TiNbW2N4 in Pmm2; optPBE-vdW; DOS near E_F (about ±0.2 eV): 0.315 states/eV per atom
tetragonal CaCdSi in P4/nmm, No. 129, in the CaMgSi lattice; GGA-PBEsol; DOS near E_F (about ±0.2 eV): 0.221 states/eV per atom; orientationally averaged unscreened plasma frequency: 2.250 eV; basal-plane Drude plasma energy ħω_p: 2.533 eV; intraband plasma frequency ω_p (E ∥ c): 1.535 eV; directionally averaged resistivity–mean free path product: 44.94 10⁻¹⁶ Ω m²; ρ_0λ within the basal plane: 38.52 10⁻¹⁶ Ω m²
tetragonal Y2BiO2 in I4/mmm, No. 139, [100] axis strained by +4.5%, remaining dimensions unchanged; HSE06; DOS near E_F (about ±0.2 eV): 0.112 states/eV per atom; uniaxial tensile stress (negative in compression): 5.779 GPa
tetragonal LaMo2Si2C in P4/mmm, No. 123, +2.4% axial strain in the [110] direction; LDA; DOS near E_F (about ±0.2 eV): 0.462 states/eV per atom; energy difference ΔE with respect to the unstrained lattice: 7.219 meV/atom; uniaxial tensile stress (negative in compression): 5.963 GPa
omega-phase Ti, +0.75% axial strain in the [0001] direction; optB88-vdW; DOS near E_F (about ±0.2 eV): 1.067 states/eV per atom; ⟨v_F⟩: 2.258 10⁵ m/s; energy difference ΔE with respect to the unstrained lattice: 0.603 meV/atom; uniaxial tensile stress (negative in compression): 1.625 GPa
monoclinic NbNi4Ga in C2/m, No. 12; r2SCAN-L; DOS near E_F (about ±0.2 eV): 0.683 states/eV per atom
tetragonal NbNiPd in I4mm, No. 107; AM05; DOS near E_F (about ±0.2 eV): 0.677 states/eV per atom; ⟨v_F⟩: 3.170 10⁵ m/s
tetragonal FeCuN in P4/nmm, No. 129, pressure: 12 GPa; HSE06; DOS near E_F (about ±0.2 eV): 0.256 states/eV per atom; spin polarization P close to the Fermi level: -17.59 %; largest on-site spin moment: 3.699 Bohr magnetons
hexagonal Sn2GeSi in P-6m2, No. 187; r2SCAN+SOC; DOS near E_F (about ±0.2 eV): 0.012 states/eV per atom
Ga3AlAsN3 in Pm; TM; DOS near E_F (about ±0.2 eV): 0.080 states/eV per atom
tetragonal BaPdSnSi2 in I4mm, No. 107, sheared by +4.5% between the [001] and [110] axes; OFR2; DOS near E_F (about ±0.2 eV): 0.357 states/eV per atom; energy difference ΔE with respect to the unstrained lattice: 6.577 meV/atom; shear component of the stress tensor: 2.080 GPa
hexagonal Sc3AgGa5 in P-62m, No. 189; GGA-PBEsol; DOS near E_F (about ±0.2 eV): 0.434 states/eV per atom
PdAu4Sn in C2/m, +2.25% biaxial strain in the (010) plane; WC; DOS near E_F (about ±0.2 eV): 0.356 states/eV per atom
ScSbTe in P4/nmm, on the lattice of ScSbSe; rSCAN; DOS near E_F (about ±0.2 eV): 0.359 states/eV per atom
HfTiSe2Te2 in P2/m; r2SCAN+D3(BJ); DOS near E_F (about ±0.2 eV): 0.223 states/eV per atom; VRH shear modulus G: 20.67 GPa; Young's modulus E in the Hill approximation: 50.46 GPa; Hill-averaged Poisson ratio: 0.221
Pt3Cu in Cmmm; r²SCAN; DOS near E_F (about ±0.2 eV): 0.789 states/eV per atom; orientationally averaged unscreened plasma frequency: 7.494 eV; directionally averaged resistivity–mean free path product: 6.024 10⁻¹⁶ Ω m²
hexagonal LaPt3Zn2 in P6/mmm, No. 191; WC; DOS near E_F (about ±0.2 eV): 0.370 states/eV per atom
tetragonal V2Pd5Rh in I4/mmm, No. 139; vdW-DF2; DOS near E_F (about ±0.2 eV): 1.237 states/eV per atom; spin polarization P close to the Fermi level: 69.82 %; largest on-site spin moment: 1.179 Bohr magnetons
tetragonal VTi3C4 in I4/mmm, No. 139; GGA-PBEsol; DOS near E_F (about ±0.2 eV): 0.315 states/eV per atom; VRH shear modulus G: 203.6 GPa; Young's modulus E in the Hill approximation: 492.6 GPa; stiffness matrix element C11: 591.4 GPa; stiffness matrix element C12: 126.9 GPa; stiffness matrix element C13: 128.4 GPa
orthorhombic Ag3Sb in Pmmn, No. 59, +2.25% isotropic strain within the (010) plane; HISS+SOC; DOS near E_F (about ±0.2 eV): 0.113 states/eV per atom; energy difference ΔE with respect to the unstrained lattice: 6.058 meV/atom; average in-plane stress (tensile positive): 2.182 GPa
orthorhombic Ca2Rh2Zn in Immm, No. 71; BLYP; DOS near E_F (about ±0.2 eV): 0.548 states/eV per atom
orthorhombic Zn4Al in Cmmm, No. 65, in the Au4Al lattice; HSE06; DOS near E_F (about ±0.2 eV): 0.281 states/eV per atom
tetragonal WCrN in P4/nmm, No. 129; LDA; DOS near E_F (about ±0.2 eV): 0.503 states/eV per atom
tetragonal MnPdCuGe2 in I-4m2, No. 119; WC; DOS near E_F (about ±0.2 eV): 0.367 states/eV per atom; spin polarization P close to the Fermi level: -1.63 %; largest on-site spin moment: 3.905 Bohr magnetons
tetragonal NbMoPd in P4/nmm, No. 129; TM; DOS near E_F (about ±0.2 eV): 0.675 states/eV per atom
B2 NiAl in Pm-3m, +2.25% shear strain between [001] and [110]; r²SCAN; DOS near E_F (about ±0.2 eV): 0.406 states/eV per atom; ⟨v_F⟩: 7.120 10⁵ m/s; energy difference ΔE with respect to the unstrained lattice: 2.646 meV/atom; shear component of the stress tensor: 3.193 GPa
orthorhombic VPd5 in Cmmm, No. 65; rev-vdW-DF2; DOS near E_F (about ±0.2 eV): 1.076 states/eV per atom; spin polarization P close to the Fermi level: 33.90 %; largest on-site spin moment: 0.787 Bohr magnetons
hexagonal LaAuSn in P6_3mc, No. 186, -1% isotropic strain within the (0001) plane; HSE06 (remark: doubtful: the average over energy may be far from the value at the Fermi level itself, and can even change the other way); DOS near E_F (about ±0.2 eV): 0.214 states/eV per atom
orthorhombic Nb3V2Cr in Cmmm, No. 65, +3.6% (001) biaxial strain, out-of-plane dimension fixed; LAK; DOS near E_F (about ±0.2 eV): 1.425 states/eV per atom
hexagonal ScPtZn in P-62m, No. 189; vdW-DF-cx; DOS near E_F (about ±0.2 eV): 0.754 states/eV per atom
BaPdSiGe2 in I4mm; TASK; DOS near E_F (about ±0.2 eV): 0.357 states/eV per atom
monoclinic Au2Ag3 in C2/m, No. 12; SOGGA; DOS near E_F (about ±0.2 eV): 0.259 states/eV per atom